- Co4Ni3 (Immm), (110) surface, 10.0 Å film: PET-OMat-S (machine-learned potential) surface energy per unit area 2.05 J m⁻²
- MnPt2Cu6 (C2/m): HSE06 hybrid DFT (remark: not the ground state) computed energy gap 0.00 eV
- Hf3TiO8 (P-43m), N substituting for O (3-fold site), 1 in 16: DFT (PBEsol) total spin magnetic moment of the cell 1 μB, maximum site-projected spin moment 0.552 μB
- Sc4RhCu2Ga (R-3m): r2SCAN meta-GGA density of states within about 0.2 eV of the Fermi energy 0.590 states/eV per atom